Simulation summary

bare α-Al2O3(0001), F atom (bonded to Mo; F-Mo 1.85 Å) of intact adsorbed MoF6, coverage 0.73 per nm² by PBEsol ΔSCF on r²SCAN+rVV10 geometries (remark: its lab check passed, but had no case like this; partly dissociated, with a bond stretched by over 18%; at best metastable, as a reacted form is lower; a bond of the surface opens; less sure, as electrons probably drifted into a level that the hole pulls down; a charge-transfer final state, so the main line may lie higher) → EB(F 1s) (adsorbate-free surface E_vac = 0, calibrated to one experimental line) 689.79 eV
amorphous HfO2 with a surface OH density of 6.7 nm⁻², F atom (bonded to H; accepting an H bond from O) of intact adsorbed HF, θ = 0.84 nm⁻² by PBEsol ΔSCF on r²SCAN+rVV10 geometries (remark: its lab check passed, but had no case like this; one small patch, and a learned potential made the glass; partly dissociated, with a bond stretched by over 18%; at best metastable, as a reacted form is lower) → EB(F 1s) (adsorbate-free surface E_vac = 0, calibrated to one experimental line) 689.28 eV